First-principles data

[HSE06] PaSn2Br8 (space group C2/m): calculated least direct gap = 2.95 eV
[HSE06] LiBa2OsO6 (space group Fm-3m): calculated least direct gap = 1.13 eV
[HSE06] Rb2Rh2USe6 (space group C2/m): calculated least direct gap = 1.71 eV
[HSE06] KTa(AsO4)2 (space group C2/m): calculated least direct gap = 4.66 eV, calculated band gap with spin-orbit coupling = 4.60 eV, calculated least direct gap with spin-orbit coupling = 4.64 eV
[HSE06] FeSnRuO6 (space group P42nm): calculated least direct gap = 1.57 eV
[HSE06] C12H11BrN2O (space group P-1): calculated least direct gap = 4.09 eV, calculated band gap with spin-orbit coupling = 4.03 eV
[GW (G₀W₀@r2SCAN)] TiVO4 (space group C2/m): calculated least direct gap = 1.66 eV, calculated band gap with spin-orbit coupling = 1.57 eV, distance between the two spins' valence tops = 2.90 eV, distance between the two spins' conduction bottoms = 0.17 eV, quasiparticle weight at valence top = 0.67, quasiparticle weight at conduction bottom = 0.69
[HSE06] MgGaBr3 (space group Pnma): calculated least direct gap = 3.91 eV, calculated band gap with spin-orbit coupling = 3.28 eV
[HSE06] Cs5In(P2Se6)2 (space group P42/m): calculated least direct gap = 2.10 eV, calculated band gap with spin-orbit coupling = 2.09 eV
[HSE06] C4H8AgNO4S2 (space group P21/c): calculated least direct gap = 3.85 eV, calculated band gap with spin-orbit coupling = 3.81 eV
[HSE06] Ca5Ge3O (space group I4/mcm): calculated least direct gap = 0.30 eV
[HSE06] CsTlAs (space group C2/m): calculated least direct gap = 0.77 eV, calculated band gap with spin-orbit coupling = 0.39 eV, calculated least direct gap with spin-orbit coupling = 0.76 eV